Computed values

formula; space group; system; method; remark; result
rhombohedral Al4 Co1 Cu1 Ni2; R-3m, no. 166; neutral aluminum on the nickel site (AlNi), 32-atom host supercell; r2SCAN-L; -; density of states within about 0.4 eV of the Fermi level 0.386 states/eV per atom
BaPd2Au; R-3m; (11-20) surface, 11.6 Å film; SCAN+rVV10; doubtful: it includes the strain energy of another functional's geometry; surface energy 1.12 J/m²
MgZn2-type BaMg2; -; (10-10)-oriented surface, d_slab = 17.0 Å; DFT-HSE06; -; work function 2.34 eV
rhombohedral Al2 Co1 Cu2; R3m, no. 160; silicon atom occupying an aluminum lattice site (SiAl) (next to 9 Al and 3 Co), 1 out of 14; DFT-r2SCAN; -; "density of states within about 0.4 eV of the Fermi level 0.433 states/eV per atom; spin polarisation near the Fermi level -27.27 %; largest spin moment on one atom 1.639 μB"
TiVO3; R3c; -; LAK; -; "calculated widest gap near the Fermi level 0.544 eV; calculated gap between filled and empty levels 0.544 eV"
hexagonal Hf2 Zr7; P-62m, no. 189; (10-10)-oriented surface, d_slab = 22.4 Å; DFT-HSE06; -; density of states within about 0.2 eV of the Fermi level 0.928 states/eV per atom
tetragonal Ge4 V1 W1; P4/mmm, no. 123; (110)-oriented surface, d_slab = 9.3 Å; r2SCAN+rVV10; -; magnetic moment 0.28 μB per atom
tetragonal Al5 Nb1 Ti2; I4/mmm, no. 139; indium atom occupying an aluminum lattice site (InAl) (next to 8 Al and 4 Nb), 1 out of 25; DFT-HSE06; doubtful: it includes the strain energy of another functional's geometry; substitution energy 0.90 eV